Simulation summary

HSE06 run on O-deficient site (V_O) with added S close to the a-HfO2/a-In3GaZn2O8 interface, in the amorphous HfO2, 0.1 Å away from interface 1 (remark: one site in one model; a lower state of another sort isn't counted; a lower structure may be missing; includes a wider rearrangement of the stack; not checked against measurements) finished: binding energy of S relative to a free S atom (positive if bound), Fermi level at the VBM of amorphous In3GaZn2O8 = 7.22 eV, binding energy of S relative to a free S atom (positive if bound), Fermi level at midgap of amorphous In3GaZn2O8 = 2.70 eV